Within DFT (LDA), Ge7Pb (Pmm2, #25) is found to have an elastic Debye temperature of 300.8 K. Within DFT-PBE, Hg3MgS6Zn2 (P3m1, #156) is found to have an elastic Debye temperature of 217.6 K. ordered Sn0.5Si0.5O2 (Cmmm, #65) was studied in DFT-r2SCAN, where its elastic Debye temperature equals 755.7 K. Within DFT-r2SCAN, hexagonal close-packed ruthenium is found to have an elastic Debye temperature of 573.6 K. Measurements on it find a Debye temperature of 600 K (hexagonal). CdHgCa2S4 (P3m1) was studied in DFT-r2SCAN, where its elastic Debye temperature equals 164.4 K. Within DFT-PBE, Hg2SSe (R-3m) is found to have an elastic Debye temperature of 159.0 K. GaN3Sc2 (I4/mmm, #139) was studied in DFT-r2SCAN, where its elastic Debye temperature equals 794.2 K. Within DFT-PBEsol, AlAs2Ga2N (P3m1, #156) is found to have an elastic Debye temperature of 351.6 K.